With HSE06 hybrid DFT, we obtain for tetragonal Ga₂CS (I4̄2d, tetragonal) (in the unit cell of Al₂CS) a theoretical smallest direct gap of 2.482 eV.